{"formula": "β-gallia", "case": "point defect C_O, charge +3, spin 1/2, on the O site with 3 Ga at a mean 1.91 Å, about C1 symmetry, nucleus: O with 1 C at 1.40 Å and 2 Ga at 1.95 to 2.04 Å, 1.4 Å from the atom with the most spin", "xc": "r2SCAN on HSE06 geometries", "remark": "this charge is never the stable one; in a test radical the isotropic part was over 25% off the all-electron value", "¹⁷O A_iso [MHz]": -34.6, "electron–nuclear dipolar coupling constant T for ¹⁷O (A∥ = A_iso + 2T) [MHz]": -16.2}
{"formula": "isolated neutral Br–Cd atom pair", "case": "ΔE = E_pair − ΣE_atom, lowest electronic state identified", "xc": "scalar-relativistic CCSD(T)", "remark": "not checked against measurements", "interatomic potential at 0.45 Å [eV]": 3427.0, "interatomic potential at 0.5 Å [eV]": 2458.0, "interatomic potential at 0.6 Å [eV]": 1376.7, "interatomic potential at 0.7 Å [eV]": 829.6, "interatomic potential at 0.8 Å [eV]": 510.8, "interatomic potential at 0.9 Å [eV]": 312.2}
{"formula": "hydroxylated α-cristobalite SiO2(101) (4.9 OH/nm², single silanols)", "case": "etch step (*O)3ZrF + HF(g) → (*O)2ZrF2···*OH (HF adding across the Zr-O back bond; Zr in place of the reacting Si atom), supercell cross-section 1.63 nm²", "xc": "rev-vdW-DF2//r2SCAN+rVV10", "remark": "r2SCAN+rVV10 missed its lab check on barriers; a lower adsorbed state, with the proton already passed, may exist; a lower path may exist", "E(TS) − E(adsorbed reactants) [eV]": 0.38}
{"formula": "GaSb", "sg": "F-43m", "case": "Sn on Ga's site at the intrinsic stacking fault on (111), charge +1", "xc": "HSE06 on r2SCAN geometries", "remark": "not checked against measurements", "dopant segregation energy at the site closest to the fault plane, taken from the side of the polar fault with the lower dopant energy, negative values meaning segregation is favored [eV]": -0.022}
{"formula": "gas-phase dissociation SnMe3(OiPr)⁻ → SnMe2(OiPr)⁻ + CH3", "xc": "ωB97M-V//ωB97X-D3(BJ)", "remark": "not checked against measurements; the ion is at best metastable", "dissociation energy (T = 0 K) [eV]": 0.64}
{"formula": "polar orthorhombic (Pca21) HfO2 with Ba on 3.12% of the cation sites and compensating vacancies on 1.56% of the O sites", "case": "(111) film, -1% biaxial strain, Hf31BaO63 SQS cell, homogeneous polarization switching with polar and spacer layers interchanged", "xc": "r2SCAN+rVV10", "mean anion displacement between the two polarization states, relative to the cations [angstrom]": 0.550, "anion effective charge Z_eff averaged over its displacement [e]": -1.95}
{"formula": "gas-phase dissociation GaMe2(hfac) → GaMe(hfac) + CH3", "case": "hfac: hexafluoroacetylacetonato", "xc": "r2SCAN-D4//ωB97X-D3(BJ)", "remark": "not checked against measurements", "0 K bond dissociation energy [eV]": 2.76}
{"formula": "bixbyite In2O3(111) ALD starting surface with 3.4 bridging hydroxyls (OH) per nm²", "case": "reaction OH* + MeSO3H → O3SMe* + H2O (surface group's replacement), periodic surface cell, 1.78 nm²", "xc": "r2SCAN+rVV10", "remark": "not checked against measurements", "reaction energy ΔE, separated reactants → separated products, at the most favorable site found [eV]": -1.82}
{"formula": "gaseous TaF3(NHMe)", "case": "name: trifluoro(methylamido)tantalum", "xc": "ωB97M-V//ωB97X-D3(BJ)", "remark": "not checked against measurements", "adiabatic electron affinity E_ea [eV]": 1.48}
{"formula": "oxidative attack of H2O2 on the Si–Sn bond of the SiH3–SnH3 cluster model of SiGeSn in water", "case": "stepwise oxidation mechanism, 3 additional explicit waters, etchant concentration 1 mol/L", "xc": "ωB97M-V/SMD//B3LYP-D4", "remark": "this method missed its lab check", "electronic energy of the reactant complex relative to the isolated reactants [kJ/mol]": -18.3, "electronic energy of the first transition state relative to the separated reactants (Si-O forms, Si-Sn breaks and H transfer) [kJ/mol]": 58.2, "ΔE_el(INT, bond cleaved, new group on the central atom) vs. separated reactants [kJ/mol]": 32.9, "electronic energy of the second transition state relative to the separated reactants (Sn-O forms, O-O breaks and 2 H transfers) [kJ/mol]": 80.7, "relative electronic energy of the product complex (separated reactants set to zero) [kJ/mol]": -458.8}
{"formula": "cleavage of adsorbed NO into coadsorbed N and O on an Ir(111) surface with a preexisting O coverage of 9.7 nm⁻²", "case": "cell cross-section 1.03 nm^2", "xc": "rev-vdW-DF2", "remark": "not checked against measurements; the layer rearranges into a higher form than its reference, and a lower one may exist; the search may have missed a lower arrangement of the layer", "reaction energy for separately adsorbed reactants and products [eV]": 0.91}
{"formula": "β-silicon carbide", "case": "point defect B_C, Δμ_i = 0 for all elements, relative to the elemental phases", "xc": "r2SCAN with HSE06 band edges", "remark": "not checked against measurements", "energy of defect formation with the Fermi level at the gap centre [eV]": 2.40, "most stable charge state with the Fermi level at midgap [e]": -1}
{"formula": "nickel disilicide (NiSi2)", "sg": "Fm-3m, cubic", "case": "point defect Ti_Ni", "xc": "DFT (r2SCAN)", "remark": "not checked against measurements; the real crystal may never be dilute in its defects", "E_f − E_f,min for Ti sites, Ni-rich limit bounded by zero native defect formation energy [eV]": 1.70, "E_f − E_f,min for Ti sites, Si-rich limit bounded by zero native defect formation energy [eV]": 0.00, "formation energy relative to the most stable Ti site, at the midpoint of the chemical potential range [eV]": 0.67}
{"formula": "interstitial F at the coincidence interface of tetragonal MoSi2(110) with Ti-terminated TiN(111)", "case": "one solute atom per 0.71 nm², matched at 4:9 surface cells, rotated by 0.1°, TiN strained by 0.9% and 0.6%", "xc": "RPBE", "remark": "the same calculation in r2SCAN missed its lab check; an idealized interface, with no sites tried inside the TiN; the conductor would break within itself first", "ΔW_sep per solute atom (Rice-Wang), solute on the TiN fracture surface, negative for embrittlement [eV]": -3.91}
{"formula": "amorphous indium gallium zinc oxide with an atomic ratio of In:Ga:Zn = 10:1:1", "case": "O atom (bonded to 4 In at 2.07 to 2.33 Å) (the higher in coupling of 2 such), melt-quench model no. 3, without defects", "xc": "DFT (r2SCAN)", "remark": "such values missed their lab check; a learned potential made the glass", "NQCC C_Q for ¹⁷O [MHz]": -2.61, "electric field gradient asymmetry parameter": 0.81}
{"formula": "amorphous InZnO_x (In/Zn = 1/1)", "case": "In atom (bonded to 5 O; to 6 O without the defect; 3.88 Å from the defect) at an O vacancy (charge +2; the missing O was bonded to 4 In; nearest metals In at 1.8 Å, In at 2.3 Å, In at 2.7 Å, In at 2.7 Å and In at 3.4 Å)", "xc": "LAK on r2SCAN geometries", "remark": "such values missed their lab check, which had only other elements; a learned potential made the glass; the structure isn't a minimum in HSE06; includes a lasting rearrangement of the glass", "¹¹⁵In quadrupolar coupling constant C_Q [MHz]": -118}
{"formula": "the gas-phase dissociation HfCl4(OMe2) → HfCl3(OMe2) + Cl", "xc": "ωB97M-V//ωB97X-D3(BJ)", "remark": "not checked against measurements", "0 K bond dissociation energy [eV]": 5.13}
{"formula": "dehydrogenation of Hacac* to acac* and H* over Rh(211)", "case": "Hacac: acetylacetone (enol), acac: acetylacetonate", "xc": "harmonic transition-state theory on r2SCAN+rVV10//rev-vdW-DF2", "remark": "the same calculation in rev-vdW-DF2 missed its lab check on barriers; the slab's lower magnetic state isn't used", "log₁₀ of the forward rate constant k_f (s⁻¹) at 200 °C": 7.0, "log₁₀ of the forward rate constant k_f (s⁻¹) at 300 °C": 8.1, "log₁₀ of the forward rate constant k_f (s⁻¹) at 400 °C": 8.9, "log10(k_rev/s⁻¹) at 300 °C, per site at unit coverages": 3.6, "base-10 logarithm of the reactive sticking coefficient at 300 °C": 0.0}
{"formula": "an isolated pair of neutral I and Hf atoms", "case": "lowest electronic state found, spin-unrestricted", "xc": "scalar-relativistic PBE0", "remark": "unlike r2SCAN's", "net number of unpaired electrons at 0.4 Å": 3, "net number of unpaired electrons at 1.6 Å": 1}
{"formula": "the gas-phase reaction Si(CH3)3(OCH3) + Si(NH2)(OSiH3)3 → Si(CH3)3(NH2) + Si(OCH3)(OSiH3)3", "case": "second reactant: a molecular model of an amino group on oxide; surface modeled: silicon oxynitride", "xc": "transition-state theory with Eckart tunneling on PBE0-D3(BJ)//ωB97X-D3(BJ)", "remark": "not checked against measurements", "log₁₀[k_∞(100 °C)/(cm³ molec⁻¹ s⁻¹)]": -30.2, "log₁₀[k_∞(200 °C)/(cm³ molec⁻¹ s⁻¹)]": -27.8, "log₁₀[k_∞(300 °C)/(cm³ molec⁻¹ s⁻¹)]": -26.2, "log₁₀[k_∞(400 °C)/(cm³ molec⁻¹ s⁻¹)]": -25.0}
{"formula": "CH3CC/Ru(10-11) adsorption system", "xc": "RPBE//rev-vdW-DF2", "remark": "the same calculation in rev-vdW-DF2 missed its lab check", "formation energy relative to CH4(g) and H2(g) [eV]": 2.80}
{"formula": "Al adatom on a free-standing InSe monolayer containing a single top-layer Se vacancy", "xc": "RPBE on r2SCAN+rVV10 geometries", "remark": "the same calculation in r2SCAN+rVV10 missed its lab check", "E_TS − E_free atom for penetration through the sheet [eV]": -0.67, "energy at the top of the pass-through path measured from the adatom state on the pristine monolayer [eV]": 0.24}
{"formula": "gas-phase DI channel e⁻ + WF4Cl → 2e⁻ + WF4⁺ + Cl", "xc": "B2GP-PLYP-D3(BJ)//ωB97X-D3(BJ)", "remark": "not checked against measurements", "0 K thermochemical threshold energy [eV]": 12.22}
{"formula": "C dangling bond (backed by three Si, a C adatom on the hollow site) near the interface of SiO2 on the polar faces of 4H-SiC (model 4)", "case": "d = 0.4 Å into a-SiO2 from interface 1, 4H-SiC(0001) Si face / a-SiO2", "xc": "hybrid DFT (HSE06)", "remark": "one site in one model", "total spin magnetization in charge state +1 [Bohr magnetons]": 0.00, "length of the shortest bond formed by the C atom, with Si, charge state +1 [angstrom]": 2, "IAO charge of the C atom, charge state +1 [e]": -0.44}